Crystal, System, Method, Remark, Result
amorphous ZnSnO3, "interstitial C, mean over sites, Fermi level at the valence band's top, against graphite", r²SCAN, the same calculation in HSE06 failed its lab check; a learned potential made the glass; only 3 of 6 sites gave a value, formation energy E^f[X^q] at q = -1 4.96 eV
amorphous Si27.6Y6.9O65.5, -, a learned potential, -, dens. 2.752 g/cm3; number density (ρ_N) 68.018 atoms/nm³; average cation coordination number 4.417
amorphous Si50N39H11 at 2.552 g/cm³, -, r²SCAN+rVV10, a learned potential made the glass; this method failed its lab check; its conductivities tend to be low, Allen-Feldman thermal conductivity at 300 K 0.953 W/(m K); thermal diffusivity (300 K) 0.505 mm²/s
amorphous Si21.2Al7.1Ta5.4O66.4, -, HSE06, a learned potential made the glass, computed bandgap energy with band tails included 4.761 eV
"amorphous Zr–Ba–O–N (28.4 at.% Zr, 9.5 at.% Ba, 54.1 at.% O and 8.1 at.% N)", -, r²SCAN+rVV10, a learned potential made the glass, harmonic lattice specific heat C_V at 100 K 0.179 J g⁻¹ K⁻¹; harmonic lattice specific heat C_V at 150 K 0.263 J g⁻¹ K⁻¹; harmonic lattice specific heat C_V at 200 K 0.326 J g⁻¹ K⁻¹; harmonic lattice specific heat C_V at 250 K 0.371 J g⁻¹ K⁻¹; harmonic lattice specific heat C_V at 300 K 0.403 J g⁻¹ K⁻¹; harmonic lattice specific heat C_V at 400 K 0.443 J g⁻¹ K⁻¹
amorphous SrTiO3, interstitial N, HSE06, this method failed its lab check; a learned potential made the glass, site-to-site standard deviation of the ε(+1/0) transition level relative to the valence band maximum 0.32 eV; site-to-site standard deviation of the ε(0/-1) transition level relative to the valence band maximum 0.29 eV; site-to-site standard deviation of the ε(-1/-2) transition level relative to the valence band maximum 0.39 eV; site-to-site standard deviation of the ε(-2/-3) transition level relative to the valence band maximum 0.77 eV; site-to-site standard deviation of the ε(+1/-1) transition level relative to the valence band maximum 0.23 eV; site-to-site standard deviation of the ε(-1/-3) transition level relative to the valence band maximum 0.51 eV
amorphous Zn80Sn12Hf8 oxide, -, r²SCAN+rVV10, a learned potential made the glass; this method failed its lab check; its conductivities tend to be low, Allen-Feldman thermal conductivity at 300 K 0.785 W/(m K); thermal diffusivity (300 K) 0.289 mm²/s
amorphous InGeTe (atomic ratio In:Ge:Te = 12:11:77), -, r²SCAN+rVV10, a learned potential made the glass, harmonic lattice specific heat C_V at 100 K 0.172 J g⁻¹ K⁻¹; harmonic lattice specific heat C_V at 150 K 0.190 J g⁻¹ K⁻¹; harmonic lattice specific heat C_V at 200 K 0.197 J g⁻¹ K⁻¹; harmonic lattice specific heat C_V at 250 K 0.201 J g⁻¹ K⁻¹; harmonic lattice specific heat C_V at 300 K 0.203 J g⁻¹ K⁻¹; harmonic lattice specific heat C_V at 400 K 0.205 J g⁻¹ K⁻¹
amorphous Nb18.5Ti11.8O69.7, -, r²SCAN+rVV10, a learned potential made the glass, harmonic lattice specific heat C_V at 500 K 0.645 J g⁻¹ K⁻¹; harmonic lattice specific heat C_V at 600 K 0.669 J g⁻¹ K⁻¹
amorphous GeTeSe (atomic ratio Ge:Te:Se = 39:32:29), -, r²SCAN+rVV10, a learned potential made the glass; this method failed its lab check; its conductivities tend to be low, Allen-Feldman thermal conductivity at 300 K 0.144 W/(m K); thermal diffusivity (300 K) 0.113 mm²/s
amorphous Hf22.9Ta8.9O68.2, -, r²SCAN with HSE06's shift, a learned potential made the glass, computed optical band gap E_g from the Tauc plot 5.002 eV; refractive index at 633 nm 2.100
amorphous Si29Zr4.3O66.7, -, r²SCAN+rVV10, a learned potential made the glass; the cells have voids, average Born effective charge of O -1.71 e; average Born effective charge of Si 3.32 e; average Born effective charge of Zr 4.19 e